Calculated properties

With AM05, we obtain for PtAl3 [R-3m] (on the lattice of NiAl3) a density of states within about 0.2 eV of the Fermi level of 0.312 states/eV per atom and a mean Fermi velocity of 7.599 10⁵ m/s.
In experiments on NaInS2 (R-3m), the band gap is 2.3 eV. With HSE06, we obtain for NaInS2 [R-3m] a calculated band gap of 2.78 eV.
Calculations on CuBr [Pa-3, #205] with GFN1-xTB (tight binding) yield a lowest optical phonon at the zone centre (negative if imaginary) of 39.83 cm⁻¹.
With EAM (force field), we obtain for Fe2Co3Ni3 [Pmmm] a volume of 11.2 Å³ per atom.
Calculations on Ta4CN3 [P-3m1, #164] with MACE-MPA-0 (machine-learned potential) yield a shear modulus (Hill average) of 99.27 GPa, a Young's modulus (Hill average) of 271.5 GPa, an elastic constant C11 of 448.4 GPa, an elastic constant C12 of 264.7 GPa, an elastic constant C13 of 288.5 GPa and an elastic constant C33 of 508.2 GPa.
Calculations on cubic Laves phase SrPd2 with AM05 yield a bulk modulus of 97 GPa.
Calculations on Co4Ni3Cu [Pmmm, #47] with LDA yield a volume of 10.2 Å³ per atom.
Calculations on TiRu2IrO8 [P2/m, #10] (+0.8% uniaxial strain along [100]) with PBE yield a longest distance from Ru to its first shell of neighbours of 1.999 Å and a mean transverse strain of -0.320 %.
Calculations on a 2D sheet of VPtS2Se2 (on the lattice of SnPtS2Se2) with PBEsol yield a mean distance to the nearest neighbour of 2.443 Å, a height between the outermost atoms of 2.830 Å and a mean distance from the V site to its 6 nearest neighbours of 2.492 Å.
Calculations on Ca2NiIn2O6 [I4/mmm, #139] with PBE+U yield a lattice constant a of 3.700 Å and a lattice constant c of 21.71 Å.
Calculations on PdAuPb4 [I422, #97] (+2.4% biaxial strain in the (001) plane, other dimensions held) with PBE (remark: doubtful) yield an energy relative to the unstrained cell of 10.67 meV/atom.
Calculations on Ag2CuSn [Pmm2] (+0.5% uniaxial strain along [001]) with PBE yield a density of states within about 0.2 eV of the Fermi level of 0.275 states/eV per atom.
Calculations on Ag2PdSnO4 [I-4m2, #119] with PBEsol yield an energy of formation of -0.51 eV per atom.
Calculations on ordered Si0.5Sn0.5 [Pmma, #51] (-2.4% biaxial strain in the (100) plane) with GFN1-xTB (tight binding) yield a lowest optical phonon at the zone centre (negative if imaginary) of -67.05 cm⁻¹.
Calculations on In2GaSbAs2 [P3m1, #156] (+1.6% uniaxial strain along [0001]) with PBEsol yield a volume of 28.7 Å³ per atom.
Calculations on PbSi [I-4m2, #119] with RPBE yield a calculated band gap of 0.00 eV.
With PBE0@PBE, we obtain for ordered Cd2P3I0.5Cl0.5 [C2, #5] (+1.6% biaxial strain in the (010) plane, other dimensions held) a calculated band gap of 2.49 eV.
Calculations on zinc-blende Si0.5Ge0.5 (+1% biaxial strain in the (001) plane, other dimensions held) with PBEsol yield an energy relative to the unstrained cell of 2.438 meV/atom and a mean in-plane stress, positive in tension of 1.855 GPa.
Calculations on CdZnTe2 [P-4m2] (-1.2% biaxial strain in the (110) plane) with PET-OMat-S (machine-learned potential) yield an energy relative to the unstrained cell of 1.414 meV/atom and a mean in-plane stress, positive in tension of -0.580 GPa.
Calculations on Nb3Au [Pm-3n] with r2SCAN yield a density of states within about 0.2 eV of the Fermi level of 1.424 states/eV per atom.
Calculations on ordered Sc0.5Ga0.5N [P4/mmm, #123] (-1.6% uniaxial strain along [100]) with PBEsol yield a volume of 10.4 Å³ per atom.
Calculations on NbWMo2Se8 [Pmm2, #25] (+1.5% biaxial strain in the (010) plane) with LDA (remark: doubtful) yield a density of states within about 0.4 eV of the Fermi level of 0.272 states/eV per atom.
Calculations on BaCdF4 [P4/mmm, #123] with PBE (remark: doubtful: the cell is unstable against strain in DFT) yield an elastic constant C11 of 100.4 GPa, an elastic constant C12 of 55.05 GPa, an elastic constant C13 of 47.65 GPa, an elastic constant C33 of 131.4 GPa and an elastic constant C44 of -35.60 GPa.
With PBEsol, we obtain for Pb2TiTaO6 [P4/mmm, #123] a density of 9.658 g/cm³, a mean distance to the nearest neighbour of 2.135 Å, a lattice constant a of 3.989 Å, a lattice constant c of 7.988 Å and a mean distance from the Ti site to its 6 nearest neighbours of 1.995 Å.